Computed values

* Li4Pd3Ga in R-3m, (12-32) surface: r2SCAN E_surf 1.06 J m⁻²
* Heusler Fe₂CrAl, spin polarization neglected: r²SCAN+rVV10 density 7.27 g cm⁻³, E_coh per atom 4.20 eV atom⁻¹, DOS(EF) 1.425 per eV per atom